DFT results

PdBa4 (C2/c) was studied in r²SCAN+rVV10, where its mean Bader basin volume (Ba) equals 55.6 Å³ and its mean Bader basin volume (Pd) equals 45.0 Å³.